First-principles data

LAK with a full core hole on r2SCAN geometries predicts that an O atom (neighbours Zn at 1.90 Å (which has 4 O), Zn at 2.02 Å (4 O), In at 2.21 Å (5 O), In at 2.56 Å (6 O)) in underdense amorphous InGaZnO4 of density 5.24 g/cm³ (defect-free cell from quench 7, reconstructed into a lower-energy geometry, 1 eV spectral smearing, energy scale anchored to the experimental peak of ZnO) (remark: such values missed their lab check; a learned potential made the glass) has a leading-edge position of the O K-edge XAS at σ_abs = 0.25 Mb of 531.35 eV, an O K-edge XAS centroid (528–548 eV) of 538.14 eV, an O K-edge XANES peak energy (peak 1 of 2) of 533.2 eV and an energy of the 2nd of 2 maxima in the oxygen K-edge X-ray absorption spectrum of 537.0 eV.

rev-vdW-DF2 predicts that an ordered monolayer of the carboxylic acid C12H22O2 (R-COOH → RCOO* + ½ H2, R = undec-10-enyl) on bare W(110) (4.04 molecules per nm², 2 per cell) (remark: not checked against measurements; a carboxylate has bent over, and binds through its carbon too) has a reaction energy per molecule relative to the uncoated surface and gas-phase molecules (negative = favorable) of -3.00 eV and a grafting energy per unit area from the vapour onto the ungrafted surface (negative = favourable) of -12.1 eV/nm².